ordered LiIn₀.₅Al₀.₅Se₂ in I4̄2m, #121, Ti dopant on an In site, substituted fraction x = 1/4 by r2SCAN -> substitution energy E_sub -0.71 eV
ZrRh₃Zn₂ in P3̄m1, #164, Nb dopant on a Zr site, substituted fraction x = 1/6 by r2SCAN -> substitution energy E_sub 0.79 eV
Na₂AgP in Cmcm, #63, Hg dopant on a Na site, substituted fraction x = 1/16 by LDA (remark: doubtful: it includes the strain energy of another functional's geometry) -> substitution energy E_sub 1.21 eV
VW₂MoSi₈ in P4/mmm, #123, Sb dopant on a Si site (next to 5 Si, 4 V and 1 W), substituted fraction x = 1/32 by r2SCAN+D3(BJ) -> substitution energy E_sub 1.81 eV
Pd5Au2Cu in Pbam, Li substituting for Pd (site 3 of 3), 1 in 20 by HSE06 -> substitution energy E_sub -1.13 eV
Ta₃Mo₅ in I4mm, #107, Ti dopant on a Ta site (next to 8 Mo and 6 Ta), substituted fraction x = 1/12 by optB88-vdW (remark: doubtful: it includes the strain energy of another functional's geometry) -> substitution energy E_sub 0.06 eV
NbW₂ in Fd3̄m, #227, Sc dopant on a Nb site, substituted fraction x = 1/8 by PET-OMAD-S (machine-learned potential) -> substitution energy E_sub -0.14 eV
Ti4RuNi3 in P4/mmm, Pt substituting for Ni (site 2 of 3), 1 in 12 by PBEsol -> substitution energy E_sub -0.92 eV
ordered NbAs₀.₅P₀.₅ in C2, #5, Mo dopant on a Nb site (site 5 of 5), substituted fraction x = 1/16 by SCAN+rVV10 (remark: doubtful: it includes the strain energy of another functional's geometry) -> substitution energy E_sub 1.08 eV
VW₂B₂ in P4/mbm, #127, Hf dopant on a vanadium site, substituted fraction x = 1/6 by LDA (remark: doubtful: it includes the strain energy of another functional's geometry) -> substitution energy E_sub 1.18 eV
A15 Ti₃Au, Pt dopant on a Ti site, substituted fraction x = 1/24 by PBEsol -> substitution energy E_sub -1.08 eV
Ta₂RuCo₅ in Cmmm, #65, W dopant on a Ta site, substituted fraction x = 1/8 by OFR2 (remark: doubtful: it includes the strain energy of another functional's geometry) -> substitution energy E_sub 0.59 eV
Nb₃Au₂ in I4/mmm, #139, Fe dopant on an Au site, substituted fraction x = 1/10 by r2SCAN (remark: doubtful) -> substitution energy E_sub 1.02 eV
beta-MoGe2 in I4/mmm, Pt substituting for Ge, 1 in 18 by PET-OMat-S (machine-learned potential) -> substitution energy E_sub 0.92 eV
SrSn₂ in P3̄m1, #164, As dopant on a Sn site, substituted fraction x = 1/18 by PET-OMAD-S (machine-learned potential) -> substitution energy E_sub -0.02 eV
Mo₃Ir in Pm3̄n, #223, Pt dopant on an Ir site, substituted fraction x = 1/8 by PET-MAD-S 1.6 (machine-learned potential) -> substitution energy E_sub -0.02 eV
Pd3AuSn2Sb6 in R-3, Cd substituting for Pd, 1 in 6 by BLYP (remark: doubtful: it includes the strain energy of another functional's geometry) -> substitution energy E_sub 1.33 eV
matlockite-type yttrium oxychloride, N dopant on an O site, substituted fraction x = 1/8 by SevenNet-l3i5+D3(BJ) (machine-learned potential) -> substitution energy E_sub 5.17 eV
Pt2Si in P31m, Co substituting for Pt (4-fold site), 1 in 18 by HSE06 -> substitution energy E_sub 1.36 eV
TaFeAs in Pnma, #62, Sc dopant on a Ta site, substituted fraction x = 1/8 by r2SCAN+SOC (remark: doubtful: it includes the strain energy of another functional's geometry) -> substitution energy E_sub -1.46 eV
ScZrRuIn in P4mm, #99, Ti dopant on a Sc site, substituted fraction x = 1/8 by r2SCAN+D3(BJ)-ATM -> substitution energy E_sub 0.73 eV
Hf3ZnGa3 in C2/m, Ge substituting for Ga (next to 1 Ga, 5 Hf and 3 Zn), 1 in 18 by r2SCAN+SOC (remark: doubtful: it includes the strain energy of another functional's geometry) -> substitution energy E_sub 0.02 eV
alpha-quartz silica in P3₂21, #154, Se dopant on a Si site, substituted fraction x = 1/9 by PET-OMat-S (machine-learned potential) -> substitution energy E_sub 7.85 eV
Ca₃ZnN in Pm3̄m, #221, As dopant on a N site, substituted fraction x = 1/8 by HSE06 (remark: doubtful) -> substitution energy E_sub 0.44 eV